Crystal & Symmetry & Theory & Remark & Result & lab value \\
\hline
full-Heusler AuBiSr$_2$ & - & GGA-PBEsol & - & modulus of rigidity (Hill average) 23.18 GPa; VRH-averaged elastic modulus E 58.44 GPa; elastic stiffness constant C$_{11}$ 81.63 GPa; elastic stiffness constant C$_{12}$ 20.14 GPa; elastic stiffness constant C$_{44}$ 19.17 GPa & - \\
rhombohedral ordered In$_{0.4}$Al$_{0.6}$P$_{0.8}$As$_{0.2}$ & R3m & LDA & - & CBM effective mass 0.35 m0 & - \\
W2IrPt & Cmmm & HSE & - & calculated band-gap energy 0.00 eV & - \\
cubic CoW$_3$ & Pm$\bar{3}$n & LDA & doubtful & E$_f$ 0.10 eV atom⁻¹ & - \\
tetragonal O$_6$ScSr$_2$Ta & I4/m & GGA-PBEsol & - & unit-cell parameter a 5.636 angstrom; lattice constant c 8.129 angstrom; crystal density 6.393 g/cm3; mean NN distance 2.113 angstrom & - \\
trigonal BaFeO$_6$Te & P312 & PBEsol+SOC & doubtful: so small a gap may close between the k-points & calculated band-gap energy 0.08 eV & - \\
hexagonal CHf$_2$Zn & P6$_3$/mmc & HSEsol & - & calculated band-gap energy 0.00 eV & - \\
Al4NP3 & Amm2 & PET-MAD-S 1.6 (machine-learned potential) & - & θ$_D$ from the mean sound velocity 599.3 K & - \\
AlB2-type B$_2$Y & - & r²SCAN & - & bulk resistivity at room temperature 14.5 μΩ-cm & resistivity 39 μΩ cm (298 K) \\
tetragonal AgMgSn$_2$Sr & I$\bar{4}$m2 & HSE & - & bulk modulus B$_0$ 48 GPa & - \\
tetragonal MgNi$_2$Ta & P4/mmm & GGA-PBEsol & - & bulk modulus B$_0$ 115 GPa & - \\
rhombohedral AlHKSb & R3m & r²SCAN & - & E$_f$ -0.45 eV atom⁻¹ & - \\